DFT results

(101)-oriented alpha-cristobalite SiO2 with 4.9 Q3 Si-OH surface sites per nm², band of the Si-O stretch of OH bonded to Si (mixed with the symmetric N-C stretch of CH3 bonded to N; one mode per cell) at the reacting site after the step O-H* + HfCp(NMe2)3 → O-Hf(NMe2)3* + CpH, 1.6 nm² per periodic cell by PBEsol (remark: the product may have lower forms) => d_avg of the bonds involved in the stretching mode 1.612 Å